| compound | space group | functional | result |
|---|---|---|---|
| NaSr₂BiS₄ | Imma | r2SCAN+rVV10 | electron effective mass along the a axis 0.19 mₑ; me*[010] 0.57 mₑ; electron effective mass along [001] 1.9 mₑ |
| La₄Ir₃Cu | Pmm2 | DFT-r2SCAN | mean atomic volume 24.2 Å³/atom |